Computed values

Formula; Symmetry; Method; E_f [eV/atom]
Lu2Ni21B6; Fm-3m; r2SCAN meta-GGA; -0.3
Ta2Cr3Mn; R-3m; r2SCAN meta-GGA; 0.0
C9H10O4; P1; r²SCAN+rVV10; -0.4
PtSnGe; F-43m; r2SCAN meta-GGA; -0.3
Y2Au2Sn; P4_2/mnm; r2SCAN meta-GGA; -0.9
La2Co2Si2C; C2/m; r2SCAN meta-GGA; -0.6
HI2; C2/m; r²SCAN+rVV10; 0.1
K2AgSnF8; P-1; r2SCAN meta-GGA; -2.5
NaNiPuSe3; Cmcm; r2SCAN meta-GGA; -1.2
Sr2Au3As; Fmmm; r2SCAN meta-GGA; -0.9
Sr2CuAg3Sn4; P-4m2; r2SCAN meta-GGA; -0.3
Cu4Zn5; I4/mmm; r2SCAN meta-GGA; -0.1
MgVPt6; P4/mmm; r2SCAN meta-GGA; -0.6
SrRh3P2; C2/m; r2SCAN meta-GGA; -0.9
YZr2Co3; P4/mmm; r2SCAN meta-GGA; -0.3
RbK2AlF6; P2_1/c; r2SCAN meta-GGA; -3.4